Simulation summary

* HCl* + O* → OH* + Cl* on Cu(111): rev-vdW-DF2 Cl–H distance in the transition state, breaking bond 1.30 Å, dTS(H-O), forming bond 3.92 Å, magnitude of the imaginary frequency at the transition state in the rigid-slab approximation 120 cm⁻¹, transition-state net Bader charge of the adsorbate -0.92 e, ZPE(TS) − ZPE(reactant state) 0.02 eV
* reaction HCl* + O* → OH* + Cl* on Si-terminated C49-TiSi2(021) (axes a < c < b): rev-vdW-DF2 Cl–H distance in the transition state, breaking bond 1.42 Å, dTS(H-O), forming bond 1.44 Å, magnitude of the imaginary frequency at the transition state in the rigid-slab approximation 125 cm⁻¹, transition-state net Bader charge of the adsorbate -1.45 e, ZPE(TS) − ZPE(reactant state) -0.01 eV